First-principles data

trigonal HfZrCN (No. 156), neutral Vac$_{C}$, 36-atom supercell / PBEsol / density of states within about 0.4 eV of the Fermi level 0.286 states/eV per atom
monoclinic SnGeTeSe (No. 8) / r2SCAN / hole mass (harmonic mean over directions) 0.295 m_e / energy of mixing from SnGeTe2 and SnGeSe2 in the Cm structure 11.76 meV/atom
monoclinic Ge$_{6}$Si(001) slab (No. 12), 9.2 Å slab, dangling bonds saturated with H / MACE-MPA-0 (machine-learned potential) / surface energy relative to the bulk and H2 molecules 0.251 J/m²
tetragonal SiSe$_{2}$ (silicon diselenide) (No. 122), (110) slab, 8.5 Å slab / WC (remark: doubtful: it includes the strain energy of another functional's geometry) / surface energy 0.57 J/m2
scheelite-type silver perrhenate(001) slab, 11.3 Å slab / HSE06@PBE / electron affinity 4.71 eV
rock-salt scandium nitride, neutral N$_{i}$, scandium-rich, 54 atoms/cell / PBEsol / formation energy 7.63 eV
C (Fd-3m) / SevenNet-0 (machine-learned potential) / bulk modulus 392 GPa; vs observed: bulk modulus 420 GPa (diamond, single crystal)
trigonal manganese zinc sulfide (MnZnS$_{2}$) (No. 156), (11$\bar{2}$0) slab, 3.8 Å slab / LDA (remark: not the ground state; doubtful: it includes the strain energy of another functional's geometry) / surface energy 0.55 J/m2
NiCu2Al3 (P-3m1), (10-10) surface, 14.3 Å film / revPBE / calculated band gap 0.00 eV
rhombohedral ZnSnAsSb (No. 160), neutral Vac$_{As}$, 28-atom supercell / PBEsol / density of states within about 0.4 eV of the Fermi level 0.142 states/eV per atom
trigonal intermetallic AgCuAl$_{3}$ (No. 156) / PBE+D3(BJ) / density of states within about 0.2 eV of the Fermi level 0.291 states/eV per atom
monoclinic LiAsSe$_{2}$ (No. 12), neutral Se$_{As}$, relative to the pure elements, supercell of 32 atoms / PBEsol / formation energy 0.66 eV